[Boltzmann equation in PET-MAD, on a structure that the potential relaxed and DFT didn't] HfO6Sn2 in No. 58, temperature: 300, grain: 20: fractional contribution of the wave-like channel to κ_ph at T = 300 K from the BTE using a machine-learning potential (MLP) = 1.79 %, MLIP-BTE ratio of four-phonon to total scattering for heat-conducting modes at T = 300 K = 4.1 %, thermal-conductivity-weighted median phonon mean free path at 300 K from the BTE with a machine-learning interatomic potential = 78.8 nm, 300 K lattice thermal conductivity (LTC) along a from the Peierls–Boltzmann equation using a machine-learned potential = 17.80 W m-1 K-1, b-axis lattice thermal conductivity at 300 K (machine-learned interatomic potential, phonon BTE) = 22.80 W m-1 K-1, c-axis κ_lat at 300 K from Boltzmann transport with a machine-learned force field = 35.61 W m-1 K-1
[Boltzmann equation in PET-MAD, on a structure that the potential relaxed and DFT didn't] Cd2InPS2 in Imm2, temperature: 300: fractional contribution of the wave-like channel to κ_ph at T = 300 K from the BTE using a machine-learning potential (MLP) = 1.00 %, MLIP-BTE ratio of four-phonon to total scattering for heat-conducting modes at T = 300 K = 25.0 %, thermal-conductivity-weighted median phonon mean free path at 300 K from the BTE with a machine-learning interatomic potential = 207.5 nm, 300 K lattice thermal conductivity (LTC) along a from the Peierls–Boltzmann equation using a machine-learned potential = 13.90 W m-1 K-1, b-axis lattice thermal conductivity at 300 K (machine-learned interatomic potential, phonon BTE) = 12.00 W m-1 K-1, c-axis κ_lat at 300 K from Boltzmann transport with a machine-learned force field = 12.49 W m-1 K-1
[Boltzmann equation in PET-MAD, on a structure that the potential relaxed and DFT didn't] Ga2GeN4Zn in No. 31, temperature: 300, grain: 20: fractional contribution of the wave-like channel to κ_ph at T = 300 K from the BTE using a machine-learning potential (MLP) = 0.24 %, MLIP-BTE ratio of four-phonon to total scattering for heat-conducting modes at T = 300 K = 3.5 %, thermal-conductivity-weighted median phonon mean free path at 300 K from the BTE with a machine-learning interatomic potential = 515.1 nm, 300 K lattice thermal conductivity (LTC) along a from the Peierls–Boltzmann equation using a machine-learned potential = 88.84 W m-1 K-1, b-axis lattice thermal conductivity at 300 K (machine-learned interatomic potential, phonon BTE) = 93.18 W m-1 K-1, c-axis κ_lat at 300 K from Boltzmann transport with a machine-learned force field = 94.85 W m-1 K-1
[Boltzmann equation in PET-MAD, on a structure that the potential relaxed and DFT didn't] AlTe in No. 194, temperature: 300, grain: 50: fractional contribution of the wave-like channel to κ_ph at T = 300 K from the BTE using a machine-learning potential (MLP) = 0.09 %, MLIP-BTE ratio of four-phonon to total scattering for heat-conducting modes at T = 300 K = 11.6 %, thermal-conductivity-weighted median phonon mean free path at 300 K from the BTE with a machine-learning interatomic potential = 166.2 nm, 300 K lattice thermal conductivity (LTC) along a from the Peierls–Boltzmann equation using a machine-learned potential = 29.38 W m-1 K-1, b-axis lattice thermal conductivity at 300 K (machine-learned interatomic potential, phonon BTE) = 29.38 W m-1 K-1, c-axis κ_lat at 300 K from Boltzmann transport with a machine-learned force field = 1.54 W m-1 K-1